r²SCAN predicts that Cl_O in amorphous Ga-Zn oxide (Ga:Zn = 5:1) (on a fourfold-coordinated O site with Ga (1.90, 1.92 Å) and Zn (2.01, 2.12 Å) neighbors in the defect-free host) (remark: a learned potential made the glass; not checked against measurements; one site in one model) has a Fermi level, counted upwards from the conduction band minimum, at which the ion takes two electrons and parts into a neutral O vacancy and a distant ion (charge +1) of 0.02 eV.